First-principles data

CuCoRhF₆ (P312, No. 149) (spins parallel) was studied in CAM-B3LYP, where its computed bandgap equals 4.50 eV.
Ni₇AlGe₂ (I4/mmm, No. 139) (-0.75% biaxial strain in the (001) plane) was studied in MACE-MPA-0 (machine-learned potential), where its volume equals 12.7 A^3/atom.
NiSi (C2/c, No. 15) was studied in LAK (remark: doubtful: it includes the strain energy of another functional's geometry), where its ΔH_f equals -0.16 eV/atom. Experimentally, NiSi (Pnma) has a formation enthalpy of -85.3 kJ/mol (298 K).
Within rev-vdW-DF2, WOBr₄ (I4, No. 79) (-1.5% biaxial strain in the (001) plane) is found to have a CBM effective mass of 0.80 m0.
Sr₂AuAl (Amm2, No. 38) was studied in DFT-r2SCAN, where its compression modulus equals 35 GPa.
Within DFT-HSE06, SnS (Pmn2₁, No. 31) (remark: doubtful: it includes the strain energy of another functional's geometry) is found to have a ΔH_f of -0.33 eV/atom. Experiment gives SnS (Pnma) a formation enthalpy of -100 kJ/mol (298 K).
Within LDA (VWN), MnAl (Pm3̄m, No. 221) (+2.4% biaxial strain in the (001) plane) is found to have a net spin moment of 0.90 μB per atom.
Within DFT-PBEsol, Ba₆AlSbAs (P6̄, No. 174) is found to have a volume of 38.6 A^3/atom.
Within rev-vdW-DF2, Hg₄Zn₄S₇Se (P3m1, No. 156) is found to have a volume of 23.4 A^3/atom.
NiAg₄Al₅ (P3m1, No. 156) (-3% biaxial strain in the (0001) plane) was studied in DFT-r2SCAN, where its out-of-plane strain normal to (0001) equals 2.860 %.
SrNiZnSi (R3m, No. 160) was studied in SevenNet-l3i5 (machine-learned potential), where its volume equals 20.1 A^3/atom.
Ti₄Cu₃ (I4/mmm, No. 139) was studied in GAM, where its near-Fermi-level density of states (DOS, window half-width ≈ 0.2 eV) equals 0.656 states/eV per atom.
TaZrCN (R3̄m, No. 166) was studied in SevenNet-0 (machine-learned potential), where its volume equals 11.9 A^3/atom.
NiAs-type NbS (P6₃/mmc, No. 194) (+3% uniaxial strain along [1-100], other dimensions held) was studied in DFT (LDA), where its near-Fermi-level density of states (DOS, window half-width ≈ 0.2 eV) equals 0.696 states/eV per atom and its ⟨v_F⟩ equals 4.999 10⁵ m/s.
Nb₂CoCu (I4/mmm, No. 139) (-3% uniaxial strain along [110]) was studied in DFT-PBEsol, where its volume equals 13.9 A^3/atom.
SeO2 (Pmc21) (+2% biaxial strain in the (010) plane) was studied in r2SCAN+D3(BJ), where its CBM effective mass equals 0.97 m0.
Within PET-OMAD-S (machine-learned potential), LaLi₅ (F4̄3m, No. 216) is found to have a Hill shear modulus of 4.23 GPa, a modulus of elasticity (Hill average) of 11.62 GPa, a C11 of 19.13 GPa, a C12 of 13.20 GPa, a C44 of 5.38 GPa and a Poisson's ratio (Hill) of 0.372.
HgAt₂ (I4̄2d, No. 122) was studied in DFT-PBEsol, where its CBM effective mass equals 0.10 m0.
DyHgPb (F4̄3m, No. 216) was studied in DFT-r2SCAN, where its computed bandgap equals 0.00 eV.
Within GAM, In₂Al₂PAs₃ (P3m1, No. 156) is found to have a ΔH_f of 0.06 eV/atom.
Cs3RbGa4H4 (Pm) was studied in SevenNet-0 (machine-learned potential), where its lowest zone-center optical phonon frequency (negative if imaginary) equals 33.70 cm^-1.
Ti₂Co (I4/mmm, No. 139) (+2.4% uniaxial strain along [110]) was studied in DFT (LDA), where its net spin moment equals 0.00 μB per atom.
Within MACE-MPA-0 (machine-learned potential), MgNiGe2 (Cmcm) (remark: without LO-TO splitting) is found to have a top zone-centre optical mode of 265 cm^-1.
Within DFT-PBEsol, 8H-ZnS (-2.4% biaxial strain in the (11-20) plane) is found to have a CBM effective mass of 0.17 m0. In the lab, unstrained ZnS (phase not stated) shows an electron mass of 0.27 m_e.